First-principles data

compound, system, theory, minimum Zn-Ru distance [Å], Bader-analysis charge state of the zinc solute (negative = electrons gained) [e], extra boundary-normal displacement of the grains compared with the clean boundary (positive = expansion) [Å]
Zn-doped (10-12)[1-210] symmetric tilt grain boundary in hcp Ru, "replacing Ru, 2.92 solute atoms per nm²", DFT-r2SCAN, 2.53, 0.28, -0.06